Calculated properties

Within DFT-PBEsol, Br substituting for Te (next to 1 Bi and 5 Sb) in a sheet of BiSb3Se4Te2 (1 in 4) (remark: doubtful) is found to have a total magnetic moment per cell of 0.311 Bohr magnetons and a maximum local spin moment of 0.026 Bohr magnetons.
Within PBEsol+DMFT, Hg on the Al site (13-fold site) in tetragonal Al$_3$Ni$_2$Mn (space group P4/mmm) (1 out of 12) is found to have a maximum long-time d-shell magnetic moment in the paramagnetic phase of 2.791 Bohr magnetons and a maximum equal-time d-shell moment of 3.125 Bohr magnetons.